Calculated properties

- WC-type vanadium(III) nitride: the RPA on formation and cohesion (on PBE's orbitals) formation energy in the random phase approximation -1.13 eV atom⁻¹, atomisation energy per atom within the random phase approximation (RPA) 6.09 eV atom⁻¹; vs measured: VN (face centred cubic, Fm-3m): formation enthalpy -218 kJ/mol, or -1.13 eV/atom; VN (rock-salt, Fm-3m): cohesive energy 6.25 eV per atom
- InZr in P4/mmm: the RPA on formation and cohesion (on PBEsol's orbitals) (remark: from hcp Zr and fcc In) formation energy in the random phase approximation -0.41 eV atom⁻¹